Computed values

Task: estimate the r2SCAN+rVV10 result for a surface Zr atom (bonded to 6 O and H; 1.8 Å below the adsorbate-free surface's top heavy atom) beside intact adsorbed SiH2(NHtBu)2 on hydroxyl-covered monoclinic ZrO2(-111) with a bridging OH density of 4.5 × 10¹⁴ cm⁻² (adsorbed at an areal density of 0.75/nm²) (remark: a bond of the surface opens).
Answer: minimum Zr–O bond length 2.06 Å, max. Zr-O bond distance 2.18 Å and bond distance R(Zr–H) 2.14 Å